Simulation summary

* Ta2W2Mo (space group Cm), (010) surface, 9.0 Å film: r2SCAN+rVV10 workfunction 4.83 eV
* (10-11)-oriented hcp Rh surface (space group P63/mmc), 6.2 Å film: optB88-vdW workfunction 5.04 eV [lab value: Rh (fcc, Fm-3m): work function 4.75 eV (polycrystal)]
* (010)-oriented Sn4Cu3Au surface (space group C2/m), 4.3 Å film: PBE workfunction 4.37 eV
* Ti2InC (space group P63/mmc), (11-20) surface, 4.7 Å film: r2SCAN workfunction 3.80 eV
* Ni3Al4 (space group C2/m), (001) surface, 4.5 Å film: PBEsol workfunction 4.51 eV
* HfNiGeSi (space group P21/m), (010) surface, 3.7 Å film: LDA workfunction 4.51 eV
* CoAg (space group P-6m2), (11-20) surface, 4.1 Å film: PBE workfunction 4.37 eV
* CaSi2, (11-20) film, about 10 Å thick, with Ba for the outermost Ca: PBEsol workfunction 3.05 eV
* (100)-oriented InAu3 surface (space group Pmmn), 9.4 Å film: PBE+D3(BJ) workfunction 4.69 eV
* (010)-oriented PdAg2O2 surface (space group Immm), 4.6 Å film: PBE workfunction 5.02 eV
* (100)-oriented Ni4Fe surface (space group C2/m), 7.2 Å film: optB88-vdW workfunction 4.74 eV [lab value: Ni4Fe (Fm-3m): work function 5 eV]
* gamma-TiCu (space group P4/nmm), (100) surface, 4.7 Å film: PBE workfunction 3.67 eV